First-principles data

Formula & Space group & Functional & Remark & Result \\
\hline
Zn2FeWO6 & #1 & r2SCAN+U & - & electron DOS effective mass 2.8 m0; electron effective density of states (Nc) at 300 K 1.2e+20 cm^-3; separation between the lowest conduction band and the next one of the same spin 0.07 eV; effective hole mass 34 m0; effective hole mass for density of states calculations 16 m0; Nv at 300 K 1.7e+21 cm^-3 \\
KV(HPO3)2 & #36 & r2SCAN+U & - & average Bader volume of K 20.1 Å3; average Bader volume of V 7.9 Å3; average Bader volume of H 8.4 Å3; average Bader volume of P 3.6 Å3; average Bader volume of O 15.8 Å3 \\
Cs2CuI8 & #2 & r2SCAN+rVV10 & - & hole mass mh at 17 degrees from [1−11] 0.47 m0; hole mass mh at 16 degrees from [110] 2.1 m0; hole mass mh at 13 degrees from [1−1−1] 31 m0 \\
C10H6Cl6HgN2 & #117 & r2SCAN+rVV10 & - & hole effective mass mh* in the (001) plane 47 m0; m*h,∥c 1.7 m0 \\
Ag5AlF8 & #82 & r2SCAN shifted to the HSE06 gap & - & theoretical excess of the optical onset over the energy gap 0.61 eV; direct-transition absorption onset at α = 10 × 10⁴ cm⁻¹ 5.14 eV; linear absorption coefficient (direct transitions, 589 nm) 0.00 per μm; ideal solar cell efficiency η (thickness L = 0.5 μm, direct absorption) 7.2 % \\
SrFe2PN & #63 & r²SCAN & metallic, and in good metals electrons carry most of the heat & bulk-to-shear modulus ratio 1.33; longitudinal sound velocity vL 6.21 km s⁻¹; transverse acoustic velocity 3.81 km s⁻¹; mean sound speed 4.20 km s⁻¹; Debye temperature TD 513 K; κ_min 1.3 W/m-K \\
Ba2Ni2Zn & #166 & r2SCAN+rVV10 & - & average Bader charge of Ba 0.70 e; average Bader charge of Ni -0.59 e; average Bader charge of Zn -0.17 e \\
Y4RhZn3 & #123 & r²SCAN & - & shear modulus 36.5 GPa; E-modulus 94.1 GPa; Poisson coefficient 0.29; mass density 6.20 g/cm^3; bulk modulus 74.6 GPa; elastic anisotropy (universal index) 0.22 \\
KHgBe2F8 & #12 & r²SCAN & - & separation of the two highest valence bands in the VBM spin channel 0.13 eV \\
FeCu4ZnAl2 & #123 & r²SCAN & - & imaginary dielectric function ε2 (interband only) at 3 eV 13; imaginary dielectric function ε2 (interband only) at 5 eV 8.0 \\
NaTlCe2Te4 & #10 & r2SCAN+rVV10 & - & electron effective mass along b 14 m0; electron effective mass in a direction tilted 19 degrees from the a axis 19 m0; conduction-band effective mass at 19° from the normal to the (001) plane 47 m0 \\
MnPd3Cu2 & P-3m1 & r²SCAN & - & stiffness coefficient c11 266 GPa; stiffness coefficient c12 123 GPa; stiffness coefficient c13 96.0 GPa; stiffness coefficient c33 295 GPa; stiffness coefficient c44 44.4 GPa; stiffness coefficient c14 -37.0 GPa \\
La2Ir2Al & #64 & r²SCAN & - & total DOS at the Fermi energy calculated with SOC 0.80 per eV per atom; cohesion energy calculated with SO coupling 5.65 eV atom⁻¹ \\
MgTa4Ru5 & #123 & r²SCAN & - & wavelength of the dip in R(λ) 660 nm; dip reflectivity R_dip 48 % \\
Mg4Sb2O9 & #165 & r²SCAN & - & bulk modulus B0 156 GPa \\
CaAg3Au & I4mm & r²SCAN & - & DOS at the Fermi level 0.39 per eV per atom \\
L21 Au2HfIn & - & r²SCAN & - & L* 82; CIELAB red-green coordinate a* 1; CIELAB yellow-blue coordinate b* 8; C* value in CIELAB color space 8 \\
BaFe2Nb2(PO4)6 & P21/c & r2SCAN+U & - & Ba 5p orbital occupancy per atom 6.0; centre of gravity of the occupied Ba 5p states with respect to the top of the valence band -10.40 eV; Fe 3d orbital occupancy per atom 5.6; centre of gravity of the occupied Fe 3d states with respect to the top of the valence band -5.75 eV; Nb 4d orbital occupancy per atom 2.5; centre of gravity of the occupied Nb 4d states with respect to the top of the valence band -4.93 eV \\
ScTaO4 (scandium tantalate) & #30 & r²SCAN & - & m*h,∥c 2.4 m0; hole effective mass along b 8.2 m0; hole mass along the a-axis 13 m0 \\
Rb5Hg19 & #87 & r²SCAN & - & average Bader volume of Rb 28.6 Å3; average Bader volume of Hg 32.2 Å3 \\
Ca2Pd6BAs & #59 & r²SCAN & - & spectral extent of optical hyperbolicity 0.00 eV; interband ε2 averaged over 800–2500 nm 36 \\
Ti2VRh9 & #123 & r²SCAN & - & stiffness coefficient c11 401 GPa; stiffness coefficient c12 192 GPa; stiffness coefficient c13 190 GPa; stiffness coefficient c33 400 GPa; stiffness coefficient c44 190 GPa; stiffness coefficient c66 193 GPa \\
NiSbTe3 & #12 & HSE06 & - & theoretical bandgap energy 0.00 eV \\
CaYAgTe2S & #63 & r2SCAN+rVV10 & - & shortest Ag–S distance 2.56 Å; shortest Ag–Te distance 2.76 Å; shortest Y–S distance 2.87 Å; shortest Ca–S distance 2.93 Å \\
SrO (strontium oxide) & #194 & r²SCAN & - & hole effective mass mh* in the (001) plane 4.0 m0; m*h,∥c 0.46 m0 \\
RbK3(SeO4)2 & #164 & r²SCAN & - & average Bader volume of Rb 25.1 Å3; average Bader volume of K 21.6 Å3; average Bader volume of Se 8.4 Å3; average Bader volume of O 19.0 Å3 \\
Na2NiO3 & #70 & r2SCAN+U & - & shortest Ni–O distance 1.91 Å; shortest Na–O distance 2.18 Å \\
Pd6AgGe & #123 & r²SCAN & - & Drude plasma energy ħΩ_p 4.70 eV; RMS Fermi velocity 4.59 ×10⁵ m/s; ρ0λ product 11.1 ×10⁻¹⁶ Ω m²; ωp,min 4.41 eV; largest principal plasma frequency 5.24 eV; ρ × λ (best axis) 9.02 ×10⁻¹⁶ Ω m² \\
Y2MgZr3N6 & #12 & r²SCAN & - & bulk modulus B0 208 GPa \\
Zr2CuAuGa2 & P3m1 & r²SCAN & - & imaginary dielectric function ε2 (interband only) at 3 eV 13; imaginary dielectric function ε2 (interband only) at 5 eV 10 \\
ordered Hf0.25Zr0.75Nb2 & #160 & r²SCAN & metallic, and in good metals electrons carry most of the heat & bulk-to-shear modulus ratio 5.55; longitudinal sound velocity vL 4.64 km s⁻¹; transverse acoustic velocity 1.77 km s⁻¹; mean sound speed 2.01 km s⁻¹; Debye temperature TD 220 K; κ_min 0.62 W/m-K \\
Hf3NiRhAuAl3 & #174 & r²SCAN & - & unscreened intraband plasma energy 3.16 eV; minimum unscreened plasma energy over polarizations 0.77 eV; position of the lowest plasmon resonance 16.51 eV; fraction of incident sunlight absorbed by an opaque specimen 43 %; VLT (10 nm film) 19 %; spectral extent of optical hyperbolicity 0.35 eV \\